[r2SCAN] Mo in Im-3m, No. 229, free-standing 0.63 nm thick (100) film, 4 atomic layers, with 10.1 Cl atoms/nm² adsorbed in an ordered layer on the top face, 300 K, current along [011] (remark: not checked against measurements; the adsorbed atoms are so close that they probably repel and overlap; for the clean film: magnetic here, unlike the bulk, perhaps spuriously; for the clean film: functionals differ widely on its moments): ratio to the clean film's ballistic conductance (along the same crystal direction) = 0.593